Computed values

Within r²SCAN, Ir$_2$La$_3$B$_2$N$_3$ (I4/mmm) is found to have a states at the Fermi level per eV per atom of its element (La 5d) of 0.27, a states at the Fermi level per eV per atom of its element (La 4f) of 0.037, a states at the Fermi level per eV per atom of its element (Ir 5d) of 0.36, a states at the Fermi level per eV per atom of its element (B 2p) of 0.26 and a states at the Fermi level per eV per atom of its element (N 2p) of 0.068. the Ca-Y-Ni-Al compound CaYNi$_2$Al$_4$ (Amm2) was studied in r²SCAN, where its states at the Fermi level per eV per atom of its element (Ca 3d) equals 0.39, its states at the Fermi level per eV per atom of its element (Y 4d) equals 0.87, its states at the Fermi level per eV per atom of its element (Ni 3d) equals 0.32 and its states at the Fermi level per eV per atom of its element (Al 3p) equals 0.39. Within r²SCAN, the Ca-Pt-Au compound CaPt$_4$Au$_8$ (I4/mmm) is found to have a states at the Fermi level per eV per atom of its element (Ca 3d) of 0.14, a states at the Fermi level per eV per atom of its element (Pt 5d) of 0.64 and a states at the Fermi level per eV per atom of its element (Au 5d) of 0.17. tantalum iron silicide (TaFeSi) (P$\bar{6}$2m) was studied in r²SCAN, where its states at the Fermi level per eV per atom of its element (Ta 5d) equals 0.51, its states at the Fermi level per eV per atom of its element (Fe 3d) equals 0.54 and its states at the Fermi level per eV per atom of its element (Si 3p) equals 0.11.